Simulation summary

* NiSiTh (110) surface in I41md, 10.0 Å thick layer: DFT-HSE06 electronic DOS in a window of about ±0.2 eV centered on the Fermi energy 0.608 states/eV per atom
* AgCu3S8Si2Zn2 in C2: DFT (LDA) calculated energy band gap 1.41 eV
* ordered Ba0.5Sr0.25Ca0.25TiO3 in I4mm: r2SCAN+rVV10 formation energy -3.53 eV per atom
* Al2LaSi2 in Fmmm: mBEEF electronic DOS in a window of about ±0.4 eV centered on the Fermi energy 0.522 states/eV per atom